{"compound": "CuPt-type InGaAs2", "system": "(11-20) facet, 8.3 Å film", "method": "PBEsol", "mean nearest-neighbour distance [Å]": 2.496, "distance between the top and bottom atomic planes of the slab [Å]": 7.070, "shortest interatomic distance [Å]": 2.446}
{"compound": "WNbO4", "space_group": "Cmmm, no. 65", "system": "(010) facet, 3.5 Å film", "method": "PBEsol", "mean nearest-neighbour distance [Å]": 1.955, "distance between the top and bottom atomic planes of the slab [Å]": 2.635, "shortest interatomic distance [Å]": 1.909}
{"compound": "PdNi", "space_group": "C2/m", "system": "(001) surface, 13.0 Å film", "method": "PBEsol", "mean nearest-neighbour distance [Å]": 2.502, "distance between the top and bottom atomic planes of the slab [Å]": 11.50, "shortest interatomic distance [Å]": 2.453}
{"compound": "NbSeTe", "space_group": "P-3m1, no. 164", "system": "free-standing 2D crystal, 3 layers", "method": "PBE+D3(BJ)", "mean nearest-neighbour distance [Å]": 2.656, "vertical distance between the top and bottom atoms [Å]": 16.56, "average spacing between neighboring layers [Å]": 6.521}
{"compound": "C14 Mg2Y", "system": "(10-10) facet, 15.6 Å film", "method": "PBEsol", "mean nearest-neighbour distance [Å]": 3.101, "distance between the top and bottom atomic planes of the slab [Å]": 14.16, "shortest interatomic distance [Å]": 2.892}
{"compound": "HgZn3S4", "space_group": "Cm, no. 8", "system": "(010) facet, 9.6 Å film", "method": "PBEsol", "mean nearest-neighbour distance [Å]": 2.310, "distance between the top and bottom atomic planes of the slab [Å]": 8.386, "shortest interatomic distance [Å]": 2.237}
{"compound": "ZrTa2Si6", "space_group": "C222, no. 21", "system": "(001) facet, 6.7 Å film", "method": "PBE", "mean nearest-neighbour distance [Å]": 2.595, "distance between the top and bottom atomic planes of the slab [Å]": 4.580, "shortest interatomic distance [Å]": 2.558}
{"compound": "low cristobalite (SiO2)", "system": "(001) facet, 5.3 Å film", "method": "PBEsol", "mean nearest-neighbour distance [Å]": 1.573, "distance between the top and bottom atomic planes of the slab [Å]": 3.873, "shortest interatomic distance [Å]": 1.527}